First-principles data

ZrNbN2 in P63mc, neutral H interstitial, 32-atom cell by r²SCAN => greatest distance moved by any host atom 0.256 angstrom
Ti$_{5}$Si$_{3}$ in No. 140, neutral C interstitial, 32-atom host supercell by r²SCAN => greatest distance moved by any host atom 0.257 angstrom
Au$_{5}$SiSb in No. 123, neutral N interstitial, 28-atom host supercell by GGA-PBEsol => greatest distance moved by any host atom 0.419 angstrom
NaPdTl$_{2}$F$_{6}$ in No. 139, neutral interstitial F, 30-atom host supercell by r²SCAN => greatest distance moved by any host atom 1.867 angstrom
cubic Co$_{3}$O$_{4}$, neutral Li interstitial, 28-atom host supercell by GGA-PBEsol => greatest distance moved by any host atom 0.388 angstrom
MgMnO$_{2}$ in No. 11, neutral interstitial O, 32-atom host supercell by r²SCAN => greatest distance moved by any host atom 0.764 angstrom
Ti$_{2}$WTa$_{2}$C$_{5}$ in No. 160, neutral interstitial C, 40-atom host supercell by r²SCAN => greatest distance moved by any host atom 0.594 angstrom
NbW$_{3}$Al$_{2}$N$_{6}$ in No. 1, neutral C interstitial, 36-atom host supercell by r²SCAN => greatest distance moved by any host atom 0.657 angstrom
Ba2MgPd4Sb3 in P-4m2, neutral C interstitial, 30-atom cell by r²SCAN => greatest distance moved by any host atom 0.381 angstrom
La$_{4}$Ag$_{2}$O in No. 139, neutral H interstitial, 35-atom host supercell by r²SCAN => greatest distance moved by any host atom 0.168 angstrom
Mn$_{2}$CuGe in No. 123, neutral H interstitial, 32-atom host supercell by r²SCAN => greatest distance moved by any host atom 0.063 angstrom
MgSc5Se6 in C2/m, neutral Se interstitial, 36-atom cell by r²SCAN => greatest distance moved by any host atom 0.910 angstrom
SnGe$_{2}$SiO$_{8}$ in No. 65, neutral Li interstitial, 24-atom host supercell by GGA-PBEsol => greatest distance moved by any host atom 0.166 angstrom
La$_{2}$Pt$_{8}$P in No. 8, neutral antisite La on the Pt sublattice (site 2 of 5), 33-atom host supercell by r²SCAN => greatest distance moved by any host atom 0.773 angstrom
Mn$_{2}$PtNi$_{9}$ in No. 65, neutral N interstitial, 24-atom host supercell by GGA-PBEsol => greatest distance moved by any host atom 0.086 angstrom
Sc$_{2}$FePt in No. 225, neutral O interstitial, 32-atom host supercell by r²SCAN => greatest distance moved by any host atom 0.455 angstrom
VF3 in Pm-3m, neutral Cu interstitial, 32-atom cell by r²SCAN => greatest distance moved by any host atom 0.089 angstrom
SrS$_{2}$ in No. 15, neutral interstitial S, 24-atom host supercell by r²SCAN => greatest distance moved by any host atom 0.478 angstrom
InAl$_{3}$P$_{2}$As$_{2}$ in No. 6, neutral interstitial P, 32-atom host supercell by r²SCAN => greatest distance moved by any host atom 1.083 angstrom
PdMoP$_{2}$ in No. 194, neutral interstitial P, 32-atom host supercell by r²SCAN => greatest distance moved by any host atom 0.275 angstrom
LaPdIn4Ga2 in P4/mmm, neutral H interstitial, 32-atom cell by r²SCAN => greatest distance moved by any host atom 0.169 angstrom
Rb2TeO4 in I4/mmm, neutral Ar interstitial, 35-atom cell by r²SCAN => greatest distance moved by any host atom 0.365 angstrom
La3AgN in Cmcm, neutral N_{i} center, 30-atom simulation cell by GGA-PBEsol => greatest distance moved by any host atom 0.184 angstrom
Hf$_{3}$GaN in No. 63, neutral interstitial Hf, 30-atom host supercell by r²SCAN => greatest distance moved by any host atom 0.801 angstrom
KCrC$_{4}$H$_{4}$O$_{10}$ in No. 12, neutral F interstitial, 40-atom host supercell by HSE => greatest distance moved by any host atom 1.393 angstrom
TlMnAlF6 in P312, neutral He interstitial, 27-atom cell by HSE => greatest distance moved by any host atom 0.056 angstrom
SrCuGe in No. 194, neutral interstitial Sr, 24-atom host supercell by r²SCAN => greatest distance moved by any host atom 0.794 angstrom
Nb2MoGa2 in P4/mbm, neutral O interstitial, 30-atom cell by r²SCAN => greatest distance moved by any host atom 0.196 angstrom
MgCd$_{2}$Se$_{3}$ in No. 8, neutral interstitial Mg, 24-atom host supercell by r²SCAN => greatest distance moved by any host atom 1.396 angstrom
HfPt$_{6}$Ga in No. 123, neutral N interstitial, 32-atom host supercell by r²SCAN => greatest distance moved by any host atom 0.612 angstrom
HfTiPtS$_{6}$ in No. 156, neutral interstitial Pt, 36-atom host supercell by HSE06+D3 => greatest distance moved by any host atom 0.346 angstrom
Cs3Na3As2 in R-3m, neutral Na vacancy, 32-atom cell by r²SCAN => greatest distance moved by any host atom 0.493 angstrom